DFT results

- orthorhombic (Pca2_1) Hf0.5Zr0.5O2(001) ferroelectric capacitor with O-terminated IrO2(100) electrodes at zero bias, 8 cation planes thick, ordered alloy, rutile IrO2 strained to fit the film, abrupt single-domain model, polarization counted from cubic fluorite, with 1/2 O added and 1/2 H added for each outermost cation at its top interface, at the bottom electrode: spin-polarized r²SCAN+rVV10 on geometries relaxed without spin (remark: the same calculation in r2SCAN+rVV10 missed its lab check; sensitive to spin; includes any change in the interface's bonding) n-type Schottky barrier for P away from the electrode relative to P toward it 1.94 eV
- a shorted capacitor of polar (Pca21) Hf0.5Zr0.5O2 (001) between O-ended RuO2(100) electrodes, 8 cation planes thick, ordered alloy, rutile RuO2 strained to fit the film, abrupt single-domain model, polarization counted from cubic fluorite, with 1 O removed for each outermost cation at its top interface, at the bottom electrode: r²SCAN+rVV10 (remark: this method missed its lab check; an electrode reconstructed; sensitive to spin; includes any change in the interface's bonding) n-type Schottky barrier for P away from the electrode relative to P toward it 1.73 eV, effective screening length of the electrodes 0.172 angstrom
- (111)-oriented polar orthorhombic Hf0.5Zr0.5O2 (space group Pca2_1) between short-circuited (0001)-oriented rhenium electrodes, cation-ordered monodomain film of 6 cation layers, hcp Re electrodes strained to the film lattice, sharp interfaces, P relative to cubic fluorite: RPBE on r²SCAN+rVV10 geometries (remark: the same calculation in r2SCAN+rVV10 missed its lab check; includes any change in the interface's bonding) n-type Schottky barrier for P away from the electrode relative to P toward it -0.15 eV
- shorted MIM capacitor with a wurtzite Al0.67Sc0.33N(0001) dielectric and Pt(111) electrodes, 8 cation planes thick, ordered alloy with zigzag chains of the rarer cation, fcc Pt strained to fit the film, abrupt single-domain model, with Ta in place of the metal of the electrode's first plane at its top interface, at the top electrode: TASK on r²SCAN+rVV10 geometries (remark: the same calculation in r2SCAN+rVV10 missed its lab check; an electrode reconstructed; includes any change in the interface's bonding) n-type Schottky barrier for P away from the electrode relative to P toward it -1.09 eV
- orthorhombic (Pca2_1) ZrO2(001) ferroelectric capacitor with Ti-terminated TiN(111) electrodes at zero bias, 8 cation planes thick, rock-salt TiN strained to fit the film, abrupt single-domain model, polarization counted from cubic fluorite, with 1/2 N added for each outermost cation at its top interface, at the top electrode: PBEsol on r²SCAN+rVV10 geometries (remark: the same calculation in r2SCAN+rVV10 missed its lab check; a band edge is near the Fermi level in r2SCAN+rVV10, so carriers may spill into the film; electrons in the film probably pin an interface's barrier; includes any change in the interface's bonding) n-type Schottky barrier for P away from the electrode relative to P toward it 0.38 eV
- (111)-oriented polar orthorhombic HfO2 (space group Pca2_1) between short-circuited (0001)-oriented ruthenium electrodes, 6 cation planes thick, hcp Ru strained to fit the film, abrupt single-domain model, polarization counted from cubic fluorite, with 1 O added for each outermost cation at its top interface, at the top electrode: PBEsol on r²SCAN+rVV10 geometries (remark: the same calculation in r2SCAN+rVV10 missed its lab check; includes any change in the interface's bonding) n-type Schottky barrier for P away from the electrode relative to P toward it -0.07 eV
- orthorhombic (Pca2_1) Hf0.5Zr0.5O2(001) ferroelectric capacitor with Ti-terminated TiN(111) electrodes at zero bias, tFE = 8 cation layers, ordered cations, B1-TiN strained to the FE lattice, abrupt monodomain model, P vs. cubic fluorite: PBEsol on r²SCAN+rVV10 geometries (remark: the same calculation in r2SCAN+rVV10 missed its lab check; includes any change in the interface's bonding) n-type Schottky barrier for P away from the electrode relative to P toward it 0.47 eV
- a shorted capacitor of polar (Pca21) Hf0.5Zr0.5O2 (111) between Ru(0001) electrodes, 6 cation planes thick, ordered alloy, hcp Ru strained to fit the film, abrupt single-domain model, polarization counted from cubic fluorite, with V in place of all the outermost cations and 1/2 O added for each outermost cation at its top interface, at the bottom electrode: spin-polarized r²SCAN+rVV10 on geometries relaxed without spin (remark: the same calculation in r2SCAN+rVV10 missed its lab check; sensitive to spin; includes any change in the interface's bonding) n-type Schottky barrier for P away from the electrode relative to P toward it -0.17 eV
- shorted MIM capacitor with a wurtzite Al0.86B0.14N(0001) dielectric and Al(111) electrodes, 8 cation layers thick, ordered alloy with minority cations in zigzag chains, fcc Al strained to match the film, abrupt interfaces, single domain: r²SCAN+rVV10 (remark: this method missed its lab check; the electrode is strained by up to 5.2%; an electrode reconstructed; includes any change in the interface's bonding) n-type Schottky barrier for P away from the electrode relative to P toward it -0.04 eV, effective screening length of the electrodes -0.001 angstrom
- (001)-oriented polar orthorhombic Hf0.5Zr0.5O2 (space group Pca2_1) between short-circuited (110)-oriented tungsten electrodes, 8 cation planes thick, ordered alloy, bcc W strained to fit the film, abrupt single-domain model, polarization counted from cubic fluorite, with Nb in place of the metal of the electrode's first plane at its top interface, at the top electrode: PBEsol on r²SCAN+rVV10 geometries (remark: the same calculation in r2SCAN+rVV10 missed its lab check; includes any change in the interface's bonding) n-type Schottky barrier for P away from the electrode relative to P toward it -0.06 eV
- a shorted capacitor of polar (Pca21) HfO2 (001) between Ta-ended TaN(111) electrodes, 8 cation planes thick, rock-salt TaN strained to fit the film, abrupt single-domain model, polarization counted from cubic fluorite: LDA on r²SCAN+rVV10 geometries (remark: the same calculation in r2SCAN+rVV10 missed its lab check; an electrode reconstructed; includes any change in the interface's bonding) n-type Schottky barrier for P away from the electrode relative to P toward it -0.79 eV
- (001)-oriented polar orthorhombic ZrO2 (space group Pca2_1) between short-circuited (110)-oriented tungsten electrodes, 8 cation planes thick, bcc W strained to fit the film, abrupt single-domain model, polarization counted from cubic fluorite, with 1/2 O removed and 1/2 N added for each outermost cation at its top interface, at the top electrode: PBEsol on r²SCAN+rVV10 geometries (remark: the same calculation in r2SCAN+rVV10 missed its lab check; includes any change in the interface's bonding) n-type Schottky barrier for P away from the electrode relative to P toward it 0.10 eV
- shorted MIM capacitor with a wurtzite Al0.67Sc0.33N(0001) dielectric and Mo(110) electrodes, 8 cation planes thick, ordered alloy with zigzag chains of the rarer cation, bcc Mo strained to fit the film, abrupt single-domain model, with 1 N removed and 1 O added for each outermost cation at its top interface, at the top electrode: PBEsol on r²SCAN+rVV10 geometries (remark: the same calculation in r2SCAN+rVV10 missed its lab check; includes any change in the interface's bonding) n-type Schottky barrier for P away from the electrode relative to P toward it 0.11 eV
- MFM capacitor at 0 V (ferroelectric: Pca21 Hf0.5Zr0.5O2 (111), both electrodes: Ir (111)), 6 cation planes thick, ordered alloy, fcc Ir strained to fit the film, abrupt single-domain model, polarization counted from cubic fluorite, with 1/2 O removed for each outermost cation at its top interface, at the top electrode: PBEsol with a finer k-mesh on r²SCAN+rVV10 geometries (remark: the same calculation in r2SCAN+rVV10 missed its lab check; includes any change in the interface's bonding) n-type Schottky barrier for P away from the electrode relative to P toward it 0.00 eV
- MFM capacitor at 0 V (ferroelectric: Pca21 Hf0.5Zr0.5O2 (111), both electrodes: Pt (111)), 6 cation planes thick, ordered alloy, fcc Pt strained to fit the film, abrupt single-domain model, polarization counted from cubic fluorite, with 1/2 H added for each outermost cation at its top interface, at the top electrode: LDA on r²SCAN+rVV10 geometries (remark: the same calculation in r2SCAN+rVV10 missed its lab check; an electrode reconstructed; includes any change in the interface's bonding) n-type Schottky barrier for P away from the electrode relative to P toward it -0.08 eV
- orthorhombic (Pca2_1) Hf0.5Zr0.5O2(001) ferroelectric capacitor with N-terminated ZrN(111) electrodes at zero bias, tFE = 8 cation layers, ordered cations, B1-ZrN strained to the FE lattice, abrupt monodomain model, P vs. cubic fluorite: RPBE on r²SCAN+rVV10 geometries (remark: the same calculation in r2SCAN+rVV10 missed its lab check; the electrode is strained by up to 6.7%; an electrode reconstructed; includes any change in the interface's bonding) n-type Schottky barrier for P away from the electrode relative to P toward it -0.50 eV
- a shorted capacitor of polar (Pca21) HfO2 (001) between Ti-ended TiN(111) electrodes, 8 cation planes thick, rock-salt TiN strained to fit the film, abrupt single-domain model, polarization counted from cubic fluorite, with 1/2 O removed and 1/2 F added for each outermost cation at its top interface, at the bottom electrode: TASK on r²SCAN+rVV10 geometries (remark: the same calculation in r2SCAN+rVV10 missed its lab check; includes any change in the interface's bonding) n-type Schottky barrier for P away from the electrode relative to P toward it -0.19 eV
- (001)-oriented polar orthorhombic HfO2 (space group Pca2_1) between short-circuited (110)-oriented tungsten electrodes, single-domain ferroelectric 10 cation planes thick, misfit taken up by straining bcc W, abrupt interfaces, taking P = 0 for cubic fluorite: r²SCAN+rVV10 (remark: this method missed its lab check; includes any change in the interface's bonding) n-type Schottky barrier for P away from the electrode relative to P toward it -0.48 eV, effective screening length of the electrodes -0.037 angstrom
- a shorted capacitor of wurtzite Al0.75Y0.25N (0001) between Zr-ended ZrN(111) electrodes, 8 cation planes thick, ordered alloy with zigzag chains of the rarer cation, rock-salt ZrN strained to fit the film, abrupt single-domain model: r²SCAN+rVV10 (remark: this method missed its lab check; carriers spilled into the film in r2SCAN+rVV10, so barriers and fields reflect a pinned band edge, not the interface; includes any change in the interface's bonding) n-type Schottky barrier for P away from the electrode relative to P toward it -1.78 eV, effective screening length of the electrodes -0.063 angstrom
- T-phase (P4mm) PbZr0.5Ti0.5O3 (001) layer between two grounded Rh (001) contacts, 17 cation monolayers, terminated by (Zr,Ti)O2 planes, ordered alloy, strained fcc Rh fitted to the film, sharp single-domain model: PBEsol on r²SCAN+rVV10 geometries (remark: the same calculation in r2SCAN+rVV10 missed its lab check; the electrode is strained by up to 6.0%; includes any change in the interface's bonding) n-type Schottky barrier for P away from the electrode relative to P toward it 0.87 eV
- capacitor at V = 0 (film: wurtzite Al0.67Sc0.33N (0001), both electrodes: TiN (111) with Ti termination), 8 cation planes thick, ordered alloy with zigzag chains of the rarer cation, rock-salt TiN strained to fit the film, abrupt single-domain model, with 1/3 H added for each outermost cation at its top interface, at the bottom electrode: LDA on r²SCAN+rVV10 geometries (remark: the same calculation in r2SCAN+rVV10 missed its lab check; the electrode is strained by up to 5.6%; includes any change in the interface's bonding) n-type Schottky barrier for P away from the electrode relative to P toward it -0.95 eV
- W(110)/Al0.67Sc0.33N(0001)/Pt(111) capacitor, listed top to bottom, with wurtzite Al0.67Sc0.33N, short-circuited, 8 cation planes thick, ordered alloy with zigzag chains of the rarer cation, fcc Pt and bcc W strained to fit the film, abrupt single-domain model, at the top electrode: r²SCAN+rVV10 (remark: this method missed its lab check; an electrode reconstructed; includes any change in the interface's bonding) n-type Schottky barrier for P away from the electrode relative to P toward it -0.42 eV, effective screening length of the electrodes -0.017 angstrom
- a shorted capacitor of polar (Pca21) Hf0.5Zr0.5O2 (001) on Ti-ended TiN(111) and under Ir(111), 8 cation planes thick, ordered alloy, rock-salt TiN and fcc Ir strained to fit the film, abrupt single-domain model, polarization counted from cubic fluorite, at the top electrode: RPBE on r²SCAN+rVV10 geometries (remark: the same calculation in r2SCAN+rVV10 missed its lab check; the top electrode is strained by up to 6.9%; includes any change in the interface's bonding) n-type Schottky barrier for P away from the electrode relative to P toward it -0.81 eV
- orthorhombic (Pca2_1) ZrO2(001) ferroelectric capacitor with N-terminated HfN(111) electrodes at zero bias, thickness: 8 cation planes, electrodes: HfN (B1) strained to the film, model: abrupt single-domain, P reference: cubic fluorite: TASK on r²SCAN+rVV10 geometries (remark: the same calculation in r2SCAN+rVV10 missed its lab check; an electrode reconstructed; includes any change in the interface's bonding) n-type Schottky barrier for P away from the electrode relative to P toward it 0.04 eV
- a shorted capacitor of wurtzite Al0.67Sc0.33N (0001) on Mo(110) and under Ti-ended TiN(111), 8 cation planes thick, ordered alloy with zigzag chains of the rarer cation, bcc Mo and rock-salt TiN strained to fit the film, abrupt single-domain model, at the bottom electrode: TASK on r²SCAN+rVV10 geometries (remark: the same calculation in r2SCAN+rVV10 missed its lab check; the top electrode is strained by up to 5.6%; includes any change in the interface's bonding) n-type Schottky barrier for P away from the electrode relative to P toward it -0.35 eV
- (001)-oriented polar orthorhombic Hf0.5Zr0.5O2 (space group Pca2_1) between short-circuited (110)-oriented molybdenum electrodes, 8 cation planes thick, ordered alloy, bcc Mo strained to fit the film, abrupt single-domain model, polarization counted from cubic fluorite, with Hf in place of all the outermost cations at its top interface, at the top electrode: LDA on r²SCAN+rVV10 geometries (remark: the same calculation in r2SCAN+rVV10 missed its lab check; includes any change in the interface's bonding) n-type Schottky barrier for P away from the electrode relative to P toward it 0.00 eV
- (001) slab of Hf0.5Zr0.5O2 in the polar orthorhombic Pca2_1 phase between the SrO faces of shorted SrVO3(001) electrodes, 8 cation planes thick, ordered alloy, cubic perovskite SrVO3 strained to fit the film, abrupt single-domain model, polarization counted from cubic fluorite: RPBE on r²SCAN+rVV10 geometries (remark: the same calculation in r2SCAN+rVV10 missed its lab check; the electrode is strained by up to 6.8%; sensitive to spin; includes any change in the interface's bonding) n-type Schottky barrier for P away from the electrode relative to P toward it -0.75 eV
- a shorted capacitor of wurtzite Al0.67Sc0.33N (0001) on Pt(111) and under Nb-ended NbN(111), 8 cation planes thick, ordered alloy with zigzag chains of the rarer cation, fcc Pt and rock-salt NbN strained to fit the film, abrupt single-domain model, at the bottom electrode: RPBE on r²SCAN+rVV10 geometries (remark: the same calculation in r2SCAN+rVV10 missed its lab check; the top electrode is strained by up to 5.0%; a band edge is near the Fermi level in r2SCAN+rVV10, so carriers may spill into the film; includes any change in the interface's bonding) n-type Schottky barrier for P away from the electrode relative to P toward it -0.62 eV
- a shorted capacitor of wurtzite AlN (0001) on Pt(111) and under Ti-ended TiN(111), 8 cation planes thick, fcc Pt and rock-salt TiN strained to fit the film, abrupt single-domain model, at the bottom electrode: TASK on r²SCAN+rVV10 geometries (remark: the same calculation in r2SCAN+rVV10 missed its lab check; an electrode reconstructed; includes any change in the interface's bonding) n-type Schottky barrier for P away from the electrode relative to P toward it -0.05 eV
- Pca2_1 Hf0.5Zr0.5O2(001) ferroelectric capacitor with Si-terminated CoSi2(001) electrodes under short-circuit boundary conditions, 8 cation planes thick, ordered alloy, fluorite-type CoSi2 strained to fit the film, abrupt single-domain model, polarization counted from cubic fluorite, with 1/2 O removed for each outermost cation at its top interface, at the bottom electrode: PBEsol on r²SCAN+rVV10 geometries (remark: the same calculation in r2SCAN+rVV10 missed its lab check; the electrode is strained by up to 5.1%; includes any change in the interface's bonding) n-type Schottky barrier for P away from the electrode relative to P toward it -0.11 eV
- orthorhombic (Pca2_1) Hf0.5Zr0.5O2(001) ferroelectric capacitor with Ta-terminated TaN(111) electrodes at zero bias, 8 cation planes thick, ordered alloy, rock-salt TaN strained to fit the film, abrupt single-domain model, polarization counted from cubic fluorite, with 1/2 O added and 1/2 H added for each outermost cation at its top interface, at the bottom electrode: TASK on r²SCAN+rVV10 geometries (remark: the same calculation in r2SCAN+rVV10 missed its lab check; an electrode reconstructed; includes any change in the interface's bonding) n-type Schottky barrier for P away from the electrode relative to P toward it -0.86 eV
- capacitor at V = 0 (film: wurtzite Zn0.67Mg0.33O (0001), both electrodes: RhAl (001) with Al termination), N = 8 cation planes, zigzag-chain ordering of the minority cation, RhAl (CsCl type) strained to the film, monodomain: RPBE on r²SCAN+rVV10 geometries (remark: the same calculation in r2SCAN+rVV10 missed its lab check; the electrode is strained by up to 5.8%; an interface reacted; a band edge is near the Fermi level in r2SCAN+rVV10, so carriers may spill into the film; includes any change in the interface's bonding) n-type Schottky barrier for P away from the electrode relative to P toward it -0.52 eV